{"formula": "SnTa2O6", "sg": "C2/c", "case": "In on Sn's site, in the growth that favours it most", "xc": "r2SCAN with HSE06 band edges", "midgap formation energy [eV]": 0.94}
{"formula": "Cu2O", "sg": "Pn-3m", "case": "Cl on O's site next to Cl on O's site", "xc": "HSE06", "(-/2-) defect level above the top of the valence band [eV]": 1.83, "(-/2-) defect level below the bottom of the conduction band [eV]": 0.20}